* 1T-Ta2CS2 in P-3m1, no. 164: r2SCAN+D3 net spin moment 0.0 μB per atom
* monoclinic Sr2HfZrO6 in P21/c, no. 14: HSE06 net spin moment 0.0 μB per atom
* monoclinic In2TeSe2 in Cm, no. 8: PBE net spin moment 0.0 μB per atom
* monoclinic MgB2O4 in C2/c, no. 15: r2SCAN net spin moment 0.0 μB per atom